Simulation summary

Ta3Ti2W3 in Immm, -0.8% uniaxial strain along [001] | r2SCAN meta-GGA | unit-cell parameter a 3.244 Å | unit-cell edge length b 4.547 Å | lattice parameter c 18.23 Å | volumetric mass density 14.70 g cm⁻³ | average nearest-neighbor distance 2.732 Å | minimum distance from W to its nearest neighbors 2.672 Å
Ge5Se3Te2 in R-3m | r2SCAN meta-GGA | unit-cell parameter a 4.077 Å | lattice parameter c 49.77 Å | volumetric mass density 5.946 g cm⁻³ | average nearest-neighbor distance 2.857 Å
Sb4SSe5 in C2/m, -1.2% biaxial strain in the (001) plane | r2SCAN meta-GGA | unit-cell parameter a 18.17 Å | unit-cell edge length b 4.002 Å | lattice parameter c 8.054 Å | volumetric mass density 5.286 g cm⁻³ | average nearest-neighbor distance 2.657 Å | minimum distance from Se to its nearest neighbors 2.565 Å
LiAg2BiCl6 in R3, No. 146 | r2SCAN meta-GGA | unit-cell parameter a 6.822 Å | lattice parameter c 18.11 Å | volumetric mass density 4.399 g cm⁻³ | average nearest-neighbor distance 2.610 Å
AgC2N3 in Cmcm, +2% uniaxial strain along [001] | r2SCAN meta-GGA (remark: doubtful) | unit-cell parameter a 3.517 Å
Ca2Ir3As4 in P4mm, No. 99, +0.75% strain applied along the [001] axis | r2SCAN meta-GGA | unit-cell parameter a 4.146 Å | lattice parameter c 10.03 Å | volumetric mass density 9.215 g cm⁻³ | average nearest-neighbor distance 2.595 Å | minimum distance from As to its nearest neighbors 2.387 Å | maximum distance from As to its first-shell neighbors 2.529 Å
VMo5 in Cmmm, No. 65 | r2SCAN meta-GGA | unit-cell parameter a 4.419 Å | unit-cell edge length b 9.374 Å | lattice parameter c 4.409 Å | volumetric mass density 9.651 g cm⁻³ | average nearest-neighbor distance 2.698 Å
Ce2Ru2Al2C in C2/m, No. 12, -0.5% strain applied along the [100] axis | DFT (PBEsol) | unit-cell parameter a 10.71 Å | unit-cell edge length b 4.251 Å | lattice parameter c 7.076 Å | volumetric mass density 7.151 g cm⁻³ | average nearest-neighbor distance 2.274 Å | minimum distance from Al to its nearest neighbors 2.459 Å